Simulation summary

Task: estimate the r²SCAN result for rock salt ScS (No. 225).
Answer: scattering efficiency of the strongest Raman line 0 ×10⁻⁹ per cm per sr and Raman efficiency (total) 0 ×10⁻⁹ per cm per sr

Q: What does r²SCAN give for CsCl-type YbIn?
A: The scattering efficiency of the strongest Raman line is 0 ×10⁻⁹ per cm per sr and the Raman efficiency (total) is 0 ×10⁻⁹ per cm per sr.

Q: What does r²SCAN give for B2 AuZn (Pm-3m)?
A: The scattering efficiency of the strongest Raman line is 0 ×10⁻⁹ per cm per sr and the Raman efficiency (total) is 0 ×10⁻⁹ per cm per sr.

Q: What does r²SCAN give for Cu7 Mn1 (No. 225)?
A: The scattering efficiency of the strongest Raman line is 0 ×10⁻⁹ per cm per sr and the Raman efficiency (total) is 0 ×10⁻⁹ per cm per sr.

Q: What does r²SCAN give for CuAu-type NbIr?
A: The scattering efficiency of the strongest Raman line is 0 ×10⁻⁹ per cm per sr and the Raman efficiency (total) is 0 ×10⁻⁹ per cm per sr.

Q: What does r²SCAN give for Cd1 Pt3 (No. 65)?
A: The scattering efficiency of the strongest Raman line is 0 ×10⁻⁹ per cm per sr and the Raman efficiency (total) is 0 ×10⁻⁹ per cm per sr.

Task: estimate the r²SCAN result for CsCl-type LiAg (No. 221).
Answer: scattering efficiency of the strongest Raman line 0 ×10⁻⁹ per cm per sr and Raman efficiency (total) 0 ×10⁻⁹ per cm per sr

Q: What does r²SCAN give for CdO (Fm-3m)?
A: The scattering efficiency of the strongest Raman line is 0 ×10⁻⁹ per cm per sr and the Raman efficiency (total) is 0 ×10⁻⁹ per cm per sr.